We ran HSE06 on V_O near the a-Al2O3/a-In3GaZn2O8 interface (2.1 Å from interface 2 in a-Al2O3, coordinated by 2 Al) (remark: one site in one model; one charge is only metastable; not converged with the cell's size; a lower structure may be missing; this method missed its lab check) and found that its ε(+2/+1) − E_VBM, a-In3GaZn2O8 is 3.90 eV, its CTL (+2/+1) depth below the a-In3GaZn2O8 CBM is -1.64 eV, its ε(+2/+1) − E_VBM, a-Al2O3 is 4.31 eV, its CTL (+2/+1) depth below the a-Al2O3 CBM is 1.13 eV, its ε(+2/0) − E_VBM, a-In3GaZn2O8 is 3.16 eV and its CTL (+2/0) depth below the a-In3GaZn2O8 CBM is -0.90 eV. We ran TASK on an O vacancy near the interface of amorphous HfO2 on amorphous In3GaZn2O8 (1.7 Å into the amorphous In3GaZn2O8 from interface 1, at a site bonded to 1 Ga + 2 In + 1 Zn) (remark: one site in one model; a metastable level in HSE06; the glass itself may hold the carrier; a nearby site is lower; a lower state of another sort isn't counted; a lower structure may be missing; the same calculation in HSE06 missed its lab check) and found that its ε(+2/+1) − E_VBM, a-In3GaZn2O8 is 1.51 eV.